Computed values

MgMn2Rh2P4 (P2_1/m) was studied in r2SCAN+rVV10, where its volume equals 14.4 Å³/atom. Ag4Se (P4/nmm) was studied in r2SCAN+rVV10, where its energy of formation equals -0.06 eV/atom.